DFT results

With r2SCAN+rVV10 with HSE06 band edges, we obtain for a V(O) center in o'-P₂O₅ [Pnma, orthorhombic] (crystallographic site 8d, x/a = 0.13, y/b = 0.0, z/c = 0.29) an emission linewidth at 300 K for hole capture by the -1 charge state of 0.91 eV.